NiTe6O13 in R-3
functional: r2SCAN+U shifted to the HSE06 gap
refractive index at long wavelengths: 2.20
electronic permittivity: 4.85
refractive index at 589 nm: 2.28
birefringence at long wavelengths: 0.076
birefringence at 589 nm: 0.094
Abbe number: 21

Na2S4O6·2H2O in C2, monoclinic
functional: r2SCAN shifted to the HSE06 gap
refractive index at long wavelengths: 1.68
electronic permittivity: 2.81
refractive index at 589 nm: 1.70
birefringence at long wavelengths: 0.150
birefringence at 589 nm: 0.168
Abbe number: 34

Br6Li2MnSr in R3, rhombohedral
functional: r2SCAN+U+rVV10 shifted to the HSE06 gap
refractive index at long wavelengths: 1.84
electronic permittivity: 3.37
refractive index at 589 nm: 1.87
birefringence at long wavelengths: 0.007
birefringence at 589 nm: 0.008
Abbe number: 33

TlYMgBr6 in P-31c
functional: r2SCAN+rVV10 shifted to the HSE06 gap
refractive index at long wavelengths: 1.89
electronic permittivity: 3.57
refractive index at 589 nm: 1.94
birefringence at long wavelengths: 0.004
birefringence at 589 nm: 0.004
Abbe number: 24

Sr3UO2(TeO3)4 in C2/c
functional: r2SCAN shifted to the HSE06 gap
refractive index at long wavelengths: 1.85
electronic permittivity: 3.44
refractive index at 589 nm: 1.89
birefringence at long wavelengths: 0.062
birefringence at 589 nm: 0.075
Abbe number: 32

Al2NdO6Pm in Imm2, orthorhombic
functional: r2SCAN shifted to the HSE06 gap
refractive index at long wavelengths: 1.98
electronic permittivity: 3.94
refractive index at 589 nm: 2.01
birefringence at long wavelengths: 0.043
birefringence at 589 nm: 0.046
Abbe number: 51

AgH4MoNS4 in I-4, tetragonal
functional: r2SCAN+rVV10 shifted to the HSE06 gap
refractive index at long wavelengths: 2.57
electronic permittivity: 6.60
refractive index at 589 nm: 3.10
birefringence at long wavelengths: 0.080
birefringence at 589 nm: 0.019
onset of direct absorption at 1 per μm: 2.34 eV

Al4NiO8Zn in R3m, rhombohedral
functional: r2SCAN+U shifted to the HSE06 gap
refractive index at long wavelengths: 1.76
electronic permittivity: 3.10
refractive index at 589 nm: 1.78
Abbe number: 57
onset of direct absorption at 1 per μm: 4.44 eV
calculated onset above band gap: 0.18 eV

BaAgSeI in R-3m
functional: r2SCAN+rVV10 shifted to the HSE06 gap
refractive index at long wavelengths: 2.26
electronic permittivity: 5.10
refractive index at 589 nm: 2.44
birefringence at long wavelengths: 0.038
birefringence at 589 nm: 0.082
onset of direct absorption at 1 per μm: 2.47 eV

Ag2SrTe2 in P-3m1, trigonal
functional: r2SCAN+rVV10 shifted to the HSE06 gap
refractive index at long wavelengths: 2.76
electronic permittivity: 7.61
refractive index at 589 nm: 3.14
birefringence at long wavelengths: 0.009
birefringence at 589 nm: 0.065
onset of direct absorption at 1 per μm: 1.86 eV

AuF6Ti in P-1, triclinic
functional: r2SCAN+U+rVV10 shifted to the HSE06 gap
refractive index at long wavelengths: 1.74
electronic permittivity: 3.03
refractive index at 589 nm: 1.80
birefringence at long wavelengths: 0.140
birefringence at 589 nm: 0.173
Abbe number: 13

Ba3Ga10GeO20 in C2/m, monoclinic
functional: r2SCAN shifted to the HSE06 gap
refractive index at long wavelengths: 1.80
electronic permittivity: 3.23
refractive index at 589 nm: 1.82
birefringence at long wavelengths: 0.021
birefringence at 589 nm: 0.022
Abbe number: 45